Simulation summary

- otherwise Cl-terminated Si(001)-(2×1), reaction H2S(g) → SH* + H* (dissociative adsorption) at the two atoms of one dimer (bare Si and bare Si), 2.36 nm² cell: r2SCAN+rVV10 (remark: not checked against measurements) adsorption energy before reaction (negative if bound) -1.17 eV, reaction energy (from the separated reactants to the product) -2.81 eV